DFT results

When Ir₈Rh (I4/mmm) is calculated with r2SCAN+SOC, the DOS within ~0.2 eV of EF is 0.881 states/eV per atom. We ran HSEsol on Ag₄Al₅ (P1̄) and found that its DOS within ~0.2 eV of EF is 0.256 states/eV per atom. When the (11-20) surface of In2PAs (P-6m2) (3.9 Å film) is calculated with PBEsol+D3(BJ) (remark: doubtful), the DOS within ~0.2 eV of EF is 0.374 states/eV per atom. When ZrTi₅(101̄0) (P6̄2m) (thickness t = 4.4 Å) is calculated with LDA, the DOS within ~0.2 eV of EF is 2.069 states/eV per atom. When the (100) surface of Y2HfGa2 (P4/mbm) (10.9 Å film) is calculated with HSE12s, the DOS within ~0.2 eV of EF is 0.831 states/eV per atom. When Nb₂TiSe₆ (C2/m) is calculated with rVV10, the DOS within ~0.2 eV of EF is 0.629 states/eV per atom, the modulus of rigidity (Hill average) is 25.68 GPa, the VRH-averaged elastic modulus E is 64.12 GPa and the Poisson's ratio (Hill) is 0.248. When HfZrNb₂Si₂ (I4mm) is calculated with rev-vdW-DF2, the DOS within ~0.2 eV of EF is 0.466 states/eV per atom. We ran MS1 on RhPd₂In₆ (P3̄m1) and found that its DOS within ~0.2 eV of EF is 0.421 states/eV per atom. When Sc₃RhAu₂(101) (P4/mmm) (thickness t = 9.4 Å) is calculated with vdW-DF3-opt2 (remark: doubtful), the DOS within ~0.2 eV of EF is 0.904 states/eV per atom. When PdNi₃(010) (C2/m) (thickness t = 7.7 Å) is calculated with HSE06 (remark: doubtful: the cells may be in different spin or electronic states, so their differences needn't come from the stated change), the DOS within ~0.2 eV of EF is 0.207 states/eV per atom, the spin polarisation near the Fermi level is -19.29 % and the maximum local spin moment is 1.163 Bohr magnetons. We ran r2SCAN on MoRh₂Zn(110) (P4/mmm) (thickness t = 3.9 Å) and found that its DOS within ~0.2 eV of EF is 1.153 states/eV per atom. We ran PBEsol on the (100) surface of Pt2Ni8Ga (C2/m) (12.3 Å film) and found that its DOS within ~0.2 eV of EF is 1.407 states/eV per atom, its spin polarisation near the Fermi level is -48.93 % and its maximum local spin moment is 0.557 Bohr magnetons. When Ba₃Sr₂Pd (Immm) is calculated with r2SCAN+SOC, the DOS within ~0.2 eV of EF is 0.956 states/eV per atom. When the (10-11) surface of Nb2Mo3 (R-3m) (11.2 Å film) is calculated with HSE06, the DOS within ~0.2 eV of EF is 0.579 states/eV per atom. When the (10-10) surface of Zr2Ni4InGa (P-3m1) (10.8 Å film) is calculated with r2SCAN, the DOS within ~0.2 eV of EF is 0.638 states/eV per atom. We ran HSE06 on IrRhAl₂ (Fm3̄m) and found that its DOS within ~0.2 eV of EF is 0.209 states/eV per atom and its avg. Fermi velocity vF is 5.987 10⁵ m/s.